DFT results

| Crystal | Symmetry | Case | Theory | Result |
|---|---|---|---|---|
| GaInAsSb | Cm, No. 8 | - | optB86b-vdW | theoretical occupied-unoccupied gap 0.000 eV |
| Zr3CAs | Cmcm, No. 63 | P(As) center, 1 in 6 | GGA-PBEsol | substitution energy E_sub -0.41 eV |